First-principles data

Crystal	Space group	Theory	Result	lab value
ScZrTi2Bi2	I4mm	r2SCAN meta-GGA	density of electronic states at εF 0.52 per eV per atom	-
CaMgGa4	P-6m2	r2SCAN meta-GGA	11 component of the elastic stiffness tensor in Voigt notation 113 GPa; 12 component of the elastic stiffness tensor in Voigt notation 57.7 GPa; 13 component of the elastic stiffness tensor in Voigt notation 28.0 GPa; 33 component of the elastic stiffness tensor in Voigt notation 85.4 GPa; 44 component of the elastic stiffness tensor in Voigt notation 43.0 GPa	-
VMo2	Cmcm	r2SCAN meta-GGA	ħω_p (intraband, unscreened) 7.07 eV; minimum unscreened plasma energy over polarizations 6.51 eV; lowest bulk plasmon energy 11.12 eV; localized surface plasmon resonance quality factor −ε1/ε2 at 633 nm 0.03; solar energy absorption of an opaque layer 34 %; luminous transmittance T_lum for a 10 nm thin film 14 %	-
Cu2AgAl	Pmmn	r2SCAN meta-GGA	density of electronic states at εF 0.31 per eV per atom	-
Y2RhSn	P4/mmm	r2SCAN meta-GGA	Im ε_inter at ħω = 0.5 eV 18; Im ε_inter at ħω = 0.75 eV 22; Im ε_inter at ħω = 1 eV 31; Im ε_inter at ħω = 1.25 eV 30; Im ε_inter at ħω = 1.5 eV 28; Im ε_inter at ħω = 2 eV 21	-
MgZrRuPt	F-43m	r2SCAN meta-GGA	density of electronic states at εF 0.13 per eV per atom	-
SrGdAgTe2Se	Cmcm	r2SCAN+rVV10	energy above the hull (EAH) 16 meV/atom; cohesive energy (E_coh) 4.38 eV atom⁻¹; volumetric mass density 6.60 g/cm³; spin-orbit-corrected formation energy per atom -1.518 eV atom⁻¹	-
C4H18CaCl2O8	C2/c	r2SCAN+rVV10	rate of change of the band gap with pressure 124 meV/GPa; computed band-gap deformation potential dE_g/d ln V -2.48 eV; computed aV (lowest direct gap) -2.76 eV; bulk modulus B 19.9 GPa	-
lanthanum hexaboride	Pm-3m	r2SCAN meta-GGA	bare plasma frequency ωpl 5.42 eV; rms band velocity at the Fermi level 10.0 ×10⁵ m/s; product of resistivity and mean free path 17.4 ×10⁻¹⁶ Ω m²	plasma energy = 4.3 eV (single crystal, conduction electrons, interband contribution separated, reflectivity)
RbK3O(NO2)2	Immm	r2SCAN meta-GGA	energy above the hull (EAH) 60 meV/atom; cohesive energy (E_coh) 3.47 eV atom⁻¹; volumetric mass density 2.34 g/cm³	-
NdCoGa	Pnma	r2SCAN meta-GGA	μ_net without 4f moments 0.00 μB per formula unit	-
CaZr2Pd3	P4/mmm	r2SCAN meta-GGA	bare plasma frequency ωpl 4.35 eV; rms band velocity at the Fermi level 4.46 ×10⁵ m/s; product of resistivity and mean free path 12.4 ×10⁻¹⁶ Ω m²; ωp,min 2.92 eV; ωp,max 4.92 eV; ρλ product along the best axis 9.91 ×10⁻¹⁶ Ω m²	-
Sc4AuPSe2	P2/m	r2SCAN meta-GGA	average Bader charge of Sc 1.65 e; average Bader charge of Au -1.78 e; average Bader charge of P -1.91 e; average Bader charge of Se -1.45 e	-
Mn2Fe2Ru	C2/m	r2SCAN meta-GGA	cell volume per atom 12.9 Å^3/atom	-
BaCaTiO4	P2_1/m	r2SCAN meta-GGA	mean Ba Bader volume 25.8 Å^3; mean Ca Bader volume 12.4 Å^3; mean Ti Bader volume 8.0 Å^3; mean O Bader volume 17.9 Å^3	-
Fe3Co7	C2/m	r2SCAN meta-GGA	volume magnetization μ0M 2.28 T; spin polarization of the density of states at the Fermi level -62 %	Fe3Co7 (Im-3m): saturation magnetisation = 1.933 T (298 K)
Cu5Zn7In	Imm2	r2SCAN meta-GGA	Cu–Cu nearest-neighbor distance 2.45 Å; Cu–Zn nearest-neighbor distance 2.47 Å; Zn–In nearest-neighbor distance 2.87 Å	-
NaTa(AsO4)2	C2/m	r2SCAN meta-GGA	energy separation ΔE to the next valence band 0.54 eV	-
LaYCo2Si2	P4mm	r2SCAN meta-GGA	Fermi-level DOS projected onto La 5d orbitals (per eV per La atom) 0.45; Fermi-level DOS projected onto La 4f orbitals (per eV per La atom) 0.040; Fermi-level DOS projected onto Y 4d orbitals (per eV per Y atom) 0.41; Fermi-level DOS projected onto Co 3d orbitals (per eV per Co atom) 0.34; Fermi-level DOS projected onto Si 3p orbitals (per eV per Si atom) 0.21	-
SrMg3Cu2	P6/mmm	r2SCAN meta-GGA	ρλ product along the least favorable axis 21.5 ×10⁻¹⁶ Ω m²	-
Na2MgNpSe4	P2/m	r2SCAN meta-GGA	absolute local spin moment on Np including SOC 2.89 μ_B	-
SeO2	P42/mbc	r2SCAN+rVV10	11 component of the elastic stiffness tensor in Voigt notation 39.7 GPa; 12 component of the elastic stiffness tensor in Voigt notation 25.2 GPa; 13 component of the elastic stiffness tensor in Voigt notation 6.6 GPa; 33 component of the elastic stiffness tensor in Voigt notation 153 GPa; 44 component of the elastic stiffness tensor in Voigt notation 9.8 GPa; 66 component of the elastic stiffness tensor in Voigt notation 9.3 GPa	-
RbTl2RhBr6	P21/c	r2SCAN+rVV10	VBM-referenced center of mass of the occupied Rh 4d partial DOS -2.09 eV; per-atom electron population of the occupied Br(4p) states 5.3; VBM-referenced center of mass of the occupied Br 4p partial DOS -2.20 eV	-
LaIrZn2	R3m	r2SCAN meta-GGA	ρλ product along the least favorable axis 20.7 ×10⁻¹⁶ Ω m²	-
MgZr2TiC	P4/mmm	r2SCAN meta-GGA	mean Mg Bader volume 7.0 Å^3; mean Zr Bader volume 23.5 Å^3; mean Ti Bader volume 17.6 Å^3; mean C Bader volume 18.4 Å^3	-
LaMnAl11O19	P63mc	r2SCAN+U	ab-plane hole mass 2.1 m_0	-
Y6GeC2Se3	C2/m	r2SCAN meta-GGA	bare plasma frequency ωpl 1.57 eV; rms band velocity at the Fermi level 4.80 ×10⁵ m/s; product of resistivity and mean free path 98.7 ×10⁻¹⁶ Ω m²; ωp,min 1.35 eV; ωp,max 1.81 eV; ρλ product along the best axis 73.5 ×10⁻¹⁶ Ω m²	-
V12AuGe3	Pmmm	r2SCAN meta-GGA	mean V Bader volume 11.8 Å^3; mean Au Bader volume 22.1 Å^3; mean Ge Bader volume 18.6 Å^3	-
SrNiGe	Pnma	r2SCAN meta-GGA	44 component of the elastic stiffness tensor in Voigt notation 35.4 GPa; 55 component of the elastic stiffness tensor in Voigt notation 27.2 GPa; 66 component of the elastic stiffness tensor in Voigt notation 13.0 GPa	-
Zn2PdO4	P4_122	HSE06 hybrid DFT	computed smallest direct gap 3.01 eV; computed fundamental gap including spin–orbit effects 2.87 eV	-
Y8Bi3AsTe4	R-3m	r2SCAN+rVV10	mean interband ε″ (800–2500 nm) 5.2	-
Sr3Ir4Al4	I-43m	r2SCAN meta-GGA	Fermi-level DOS projected onto Sr 4d orbitals (per eV per Sr atom) 0.33; Fermi-level DOS projected onto Ir 5d orbitals (per eV per Ir atom) 0.47; Fermi-level DOS projected onto Al 3p orbitals (per eV per Al atom) 0.37	-